DFT results

Formula, Space group, Case, Method, Remark, Result
amorphous InGaZnO4 with 6.9 OH per nm², -, "band of the bend of OH bonded to Ga and In (the highest in wavenumber of 4 such; one mode per cell) at the reacting site after the step O-H* + O-WF5* → (O)2WF4* + HF (earlier: WF6 binds at O-H and loses F as HF), 1.2 nm² cell", r²SCAN+rVV10, "such values missed their lab check in r2SCAN+rVV10; one small patch, and a learned potential made the glass; the product may have lower forms", harmonic frequency 1132 cm^-1; vibrational wavenumber in the harmonic approximation with hydrogen exchanged for deuterium 828 cm^-1
silicon (100)-(2×1) surface with one NH₂ group and one hydrogen atom per dimer and the groups lined up on one side of the row, -, "band of the wag of CH2 bonded to C and N (mixed with the umbrella of CH3 bonded to C; 3 modes per cell) at the reacting site after the step N-H* + Hf(NEtMe)4 → N-Hf(NEtMe)3* + HNEtMe, in-plane cell area of 1.2 nm²", r²SCAN+rVV10, the product may have lower forms, intensity-weighted mean harmonic frequency 1374 cm^-1
"Si₀.₅Ge₀.₅(100) dimer row with OH on Si and H on Ge in every dimer, alternating side to side", -, "band of the antisymmetric N-C stretch of CH3 bonded to N (3 modes per cell) at the reacting site after the step O-H* + Hf(NMe2)4 → O-Hf(NMe2)3* + HNMe2, in-plane cell area of 1.2 nm²", PBEsol, one random arrangement of the alloy; the product may have lower forms, intensity-weighted mean harmonic frequency 1181 cm^-1
pristine Ru(0001), -, "band of the up-and-down vibration of H bonded to three Ru (one mode per cell) at the reacting site after the step NMe2* → MeN=CH2* + H* (earlier: NMe2 is adsorbed alone), in-plane cell area of 1.0 nm²", r²SCAN+rVV10, such values missed their lab check in r2SCAN+rVV10; the product may have lower forms, harmonic frequency 1201 cm^-1
α-cristobalite SiO2(101) with 4.9 single silanols per nm², -, "band of the antisymmetric N-C stretch of CH3 bonded to N (mixed with the rock of CH3 bonded to N; 2 modes per cell) at the reacting site after the step O-SiMe3* + SiH(NMe2)3 → O-SiH(NMe2)2* + SiMe3(NMe2) (earlier: SiMe3(NMe2) binds at O-H and loses NMe2 as HNMe2), 1.6 nm² cell", rev-vdW-DF2, such values missed their lab check in r2SCAN+rVV10; the product may have lower forms, intensity-weighted mean harmonic frequency 1166 cm^-1
magnesium oxide (MgO), -, "complex formed by an aluminum-on-magnesium substitution and a boron-on-magnesium substitution, charge +2, Cs symmetry, local vibrational mode: the 3rd highest of 4, mostly of atoms other than the defect's B and Al", RPBE at r²SCAN's lattice, "its lab check passed, but had no case like this", harmonic frequency calculated in the 78-atom host supercell with one k-point 840 cm^-1
"Mo(110) with 0.5 ML O in threefold hollows, (2×1)", -, "gain peak (mostly the up-and-down vibration of H bonded to three Mo) in the infrared difference spectrum (after less before, reacting groups only, field normal to the surface, 20 cm-1 line width) of the step H2O → OH* + H* (H2O dissociates at a bond to H), in-plane cell area of 1.1 nm²", r²SCAN+rVV10, such values missed their lab check in r2SCAN+rVV10; the product may have lower forms, harmonic frequency 1394 cm^-1
4H-SiC, P63mc, "Mg on Si's site next to Ti on Si's site, 4H polytype, charge -2, C1 symmetry, local vibrational mode: the highest of 5, mostly of atoms other than the defect's Mg", RPBE at r²SCAN's lattice, may lie within the host's longitudinal optical band, harmonic vibrational frequency 958 cm^-1
zinc oxide (ZnO), -, "complex formed by a sulfur-on-oxygen substitution and a vacant zinc site, charge -2, Cs symmetry, local vibrational mode: the highest of 4 found about its light atoms, in a phonon gap", HSE06 at r²SCAN's lattice, "its lab check passed, but had no case like this", harmonic vibrational frequency 353 cm^-1
pristine Rh(111), -, "band of the wag of NH2 bonded to N and Rh (mixed with the bend of NH bonded to N and two Rh; one mode per cell) at the reacting site after the step N2H4 → NHNH2* + H* (N2H4 dissociates at a bond to H), in-plane cell area of 1.0 nm²", r²SCAN+rVV10, such values missed their lab check in r2SCAN+rVV10; the product may have lower forms, harmonic frequency 1048 cm^-1; vibrational wavenumber in the harmonic approximation with hydrogen exchanged for deuterium 768 cm^-1
amorphous HfO₂ with a surface OH density of 6.7 nm⁻², -, "band of the symmetric Hf-O stretch of OH bonded to two Hf (mixed with the Hf-O stretch of OH bonded to Hf; one mode per cell), in-plane cell area of 1.2 nm²", r²SCAN+rVV10, "such values missed their lab check in r2SCAN+rVV10; one small patch, and a learned potential made the glass; less sure, as it couples to atoms that were held", harmonic frequency 522 cm^-1; vibrational wavenumber in the harmonic approximation with hydrogen exchanged for deuterium 483 cm^-1
"NH₂/NH-terminated β-Si₃N₄(0001) (6.0 NH₂ nm⁻², 6.0 NH nm⁻²)", -, "band of the antisymmetric N-H stretch of hydrogen-bonded NH2 bonded to Si (mixed with the antisymmetric N-H stretch of weakly hydrogen-bonded NH2 bonded to Si; one mode per cell) at the reacting site after the step Ru(dmbd)(CO)3 → Ru(dmbd)(CO)2* + CO (dmbd = 2,3-dimethylbutadiene), in-plane cell area of 1.5 nm²", rev-vdW-DF2, such values missed their lab check in r2SCAN+rVV10; the product may have lower forms, harmonic frequency 3524 cm^-1
"hydroxylated α-Al2O3(0001), with 15.3 bridging OH per nm²", -, "band of the bend of CH bonded to two C and Ru (the 6th highest in wavenumber of 7 such; one mode per cell) at the reacting site after the step Ru(chd)(CO)3 → Ru(chd)(CO)2* + CO (chd = 1,3-cyclohexadiene), 1.4 nm² cell", r²SCAN+rVV10, such values missed their lab check in r2SCAN+rVV10; the product may have lower forms, harmonic frequency 920 cm^-1
alpha-quartz GeO₂, P3₁21, "complex formed by a nitrogen-on-oxygen substitution and a phosphorus-on-germanium substitution, charge 0, C1 symmetry, local vibrational mode: the 3rd highest of 7, shared by the defect's P and N, in a phonon gap", r²SCAN, "its lab check passed, but had no case like this", harmonic vibrational frequency 731 cm^-1; harmonic LVM frequency (defect nitrogen as ¹⁵N instead of ¹⁴N) 723 cm^-1
monoclinic ZrO₂, -, "complex formed by a hafnium-on-zirconium substitution and a silicon-on-zirconium substitution, charge 0, C1 symmetry, local vibrational mode: the 2nd highest of 3", HSE06 at r²SCAN's lattice, "its lab check passed, but had no case like this; the structure may be metastable in r2SCAN; may lie within the host's longitudinal optical band", harmonic vibrational frequency 866 cm^-1
pristine Ir(111), -, "band of the C-H stretch of CH2 bonded to C and Ir (mixed with the antisymmetric C-H stretch of CH3 bonded to C; the higher in wavenumber of 2 such; one mode per cell) at the reacting site after the step ZnEt* → Zn* + Et* (earlier: ZnEt2 dissociates at its bond to Et), in-plane cell area of 1.0 nm²", rev-vdW-DF2, such values missed their lab check in r2SCAN+rVV10; the product may have lower forms, harmonic frequency 2926 cm^-1